Calculated properties

Calculations on triclinic WCaSrO5 [P1, No. 1] with WC (remark: doubtful: it includes the strain energy of another functional's geometry) yield an energy relative to the composition-weighted average of Ca2WO5 and Sr2WO5 in their C2 forms of 10.60 meV atom⁻¹.